First-principles data

Q: What does ωB97M-V/SMD//B3LYP-D4 give for the SiON wet-etch step in which F⁻ cleaves the Si-O bond of the model cluster Si(NH2)2(OH)-OSiH3 in water (with 3 extra explicit water molecules and 1 M etchant, via an associative route) (remark: this method missed its lab check; the change with temperature is unreliable)?
A: The Δ‡G at 80 °C (greatest increase from the reactants or any preceding local minimum) is 79.7 kJ mol⁻¹ and the log₁₀(k_TST/s⁻¹) per bond (80 °C, [etchant] = 1 M) is 1.1.

Task: estimate the ωB97M-V/SMD//B3LYP-D4 result for the aqueous cleavage of the Si-N bond of SiF3-N(SiH3)2 (a cluster model of silicon nitride) by NH2OH (by its O) (3 further explicit waters, etchant at 1 mol/L, associative path) (remark: this method missed its lab check; the change with temperature is unreliable; ωB97M-V's Si-N barriers are far below those from measured etch rates).
Answer: Δ‡G at 80 °C (greatest increase from the reactants or any preceding local minimum) 57.4 kJ mol⁻¹ and log₁₀(k_TST/s⁻¹) per bond (80 °C, [etchant] = 1 M) 4.4

Task: estimate the ωB97M-V/SMD//B3LYP-D4 result for Si-Br bond scission by HF in the halogen-etched Si model cluster Si(SiH3)3-Br in water (with 3 extra explicit water molecules and 1 M etchant, via an associative route) (remark: this method missed its lab check; the change with temperature is unreliable; rough, as its top isn't a saddle).
Answer: Δ‡G at 80 °C (greatest increase from the reactants or any preceding local minimum) 46.3 kJ mol⁻¹ and log₁₀(k_TST/s⁻¹) per bond (80 °C, [etchant] = 1 M) 6.0

Q: What does ωB97M-V/SMD//B3LYP-D4 give for the aqueous cleavage of the Si-O bond of Si(SiH3)3-OH (a cluster model of silicon) by H3PO4 (3 further explicit waters, etchant at 1 mol/L, direct path with no adduct) (remark: this method missed its lab check; the change with temperature is unreliable)?
A: The Δ‡G at 80 °C (greatest increase from the reactants or any preceding local minimum) is 68.2 kJ mol⁻¹, the log₁₀(k_TST/s⁻¹) per bond (80 °C, [etchant] = 1 M) is 2.8, the Δ‡G at 160 °C (greatest increase from the reactants or any preceding local minimum) is 83.8 kJ mol⁻¹ and the log₁₀(k_TST/s⁻¹) per bond (160 °C, [etchant] = 1 M) is 2.8.